DFT results

Calculations on an In atom (bonded to 5 O; 3.13 Å from the defect) at interstitial H (charge -1; as a hydroxyl; nearest metals Ga at 2.3 Å, In at 2.6 Å, Zn at 3.0 Å, Ga at 3.1 Å and In at 3.1 Å) in InGaZnO4 in a low-density amorphous state at 4.75 g/cm³ with HSE06 on r²SCAN geometries (remark: such values missed their lab check, which had only other elements; a learned potential made the glass; metals trap two of the electrons, and in HSE06 such forms are almost never as stable as charge +1) yield an indium-115 quadrupolar coupling C_Q of 221 MHz.